Calculated properties

| crystal | space group | theory | remark | formation energy [eV/atom] | measured |
|---|---|---|---|---|---|
| scandium diboride | Cmcm | SCAN+rVV10 | doubtful: it includes the strain energy of another functional's geometry | -0.39 | ScB2 (P6/mmm): formation enthalpy = -63.3 kcal/mol (298 K) |
| La2S2HF | P-6m2 | PBEsol | - | -2.40 | - |
| Pd4Te3SeCl8 | Cm | HSE06+D3(BJ) | doubtful: it includes the strain energy of another functional's geometry | -0.55 | - |
| LaMgGa4 | P6/mmm | LAK | - | -0.48 | - |
| TiAu4 | I4/m | PBEsol | - | -0.33 | - |
| LaMnP2 | R-3m | PBEsol | - | -0.90 | - |
| Pb2AlTaO6 | R-3 | r2SCAN+rVV10 | - | -2.49 | - |
| cuprous telluride | Cmcm | r2SCAN+rVV10+SOC | - | 0.03 | Cu2Te (phase not stated): formation enthalpy = -10 kcal/mol (298 K) |
| K2TaBr6 | Fm-3m | SCAN | doubtful: it includes the strain energy of another functional's geometry | -1.53 | - |
| Au4MnGa | Cmmm | r2SCAN+rVV10 | - | -0.20 | - |
| Ca4CdSn2 | R-3m | r²SCAN | - | -0.66 | - |
| Cs2CeI6 | Fm-3m | HSE06 | doubtful: it includes the strain energy of another functional's geometry | -1.62 | - |
| HfZrNb2O8 | Cm | LDA | doubtful: it includes the strain energy of another functional's geometry | -3.33 | - |
| H4SnNBr3 | R3 | HSE06 | - | -0.70 | - |
| MgIr2Sn2 | P4/nmm | PBEsol | - | -0.11 | - |
| MgCd3Zn2Se6 | Cm | PET-OMat-S (machine-learned potential) | - | -0.74 | - |
| Ba2AgB2Se6 | C2/m | vdW-DF2 | doubtful: it includes the strain energy of another functional's geometry | -0.87 | - |
| Sc6MgZnN2 | R32 | HSE06 | doubtful: it includes the strain energy of another functional's geometry | -0.98 | - |
| Zr6CoSe2 | P-62m | PBEsol | - | -0.80 | - |
| Cd7ZnS7Se | R3m | HSE06 | doubtful: it includes the strain energy of another functional's geometry | -0.76 | - |
| Sc2Rh6B | Fm-3m | PET-MAD-S 1.6 (machine-learned potential) | - | -0.82 | - |
| Sr3Pb5O8 | Cm | LDA | doubtful: it includes the strain energy of another functional's geometry | -2.06 | - |
| ordered Ta2.5Nb0.5Si2 | P4/m | r²SCAN | - | -0.60 | - |
| CoPt2Cu2 | P-3m1 | MACE-MPA-0 (machine-learned potential) | - | -0.07 | - |